formula & space group & method & remark & calculated lowest direct band-gap energy E$_{dir}$ [eV] \\
\hline
Zn$_5$BeS$_4$Se$_2$ & P3m1 & DFT-PBEsol & - & 1.758 \\
BiAgCaBa & F-43m & WC & doubtful: the gap is so narrow that the bands may be crossed or inverted & 0.498 \\